Calculated properties

We ran a mean-field microkinetic model on r2SCAN+rVV10//rev-vdW-DF2 (worse than guessing on published processes) on thermal atomic layer deposition of TiSi2 on the Si-terminated (021) surface of C49-phase TiSi2 (lattice parameters a < c < b) using Ti(CH3)Cl3 followed by SiH2I2 (doses: 10 Pa for 2 s then 100 Pa for 10 s, with 5 s purges) (remark: this model missed its lab check; the model has no sink for the precursor's carbon, so any that stays limits growth; some by-products' volatility is assumed; no growth of TiSi2, with solid C favoured; that may be false, as this functional puts deposition too far uphill) and found that its net Si loading per cycle at T = 100 °C is 0.00 atoms/nm², its net Ti loading per cycle at T = 100 °C is 0.00 atoms/nm², its net Si loading per cycle at T = 200 °C is 0.00 atoms/nm², its net Ti loading per cycle at T = 200 °C is 0.00 atoms/nm², its net Si loading per cycle at T = 300 °C is 0.00 atoms/nm² and its net Ti loading per cycle at T = 300 °C is 0.00 atoms/nm².
We ran a mean-field microkinetic model on optB88-vdW//rev-vdW-DF2 (worse than guessing on published processes) on the thermal ALD cycle Ti(CH3)Cl3 → purge → SiH4 → purge → H2 → purge for Ti5Si3 on the Si/Ti-terminated (0001) surface of Ti5Si3 (doses: 10 Pa for 2 s then 100 Pa for 10 s then 100 Pa for 10 s, with 5 s purges) (remark: this model missed its lab check; growth from the precursor alone may be false; the model has no sink for the precursor's carbon, so any that stays limits growth; saturation is unsure, as dense layers rebuild the surface; no growth of Ti5Si3, with solid SiC favoured; that may be false, as this functional puts deposition too far uphill) and found that its net Si loading per cycle at T = 300 °C is 0.00 atoms/nm², its net Ti loading per cycle at T = 300 °C is 0.00 atoms/nm², its net Si loading per cycle at T = 400 °C is 0.00 atoms/nm² and its net Ti loading per cycle at T = 400 °C is 0.00 atoms/nm².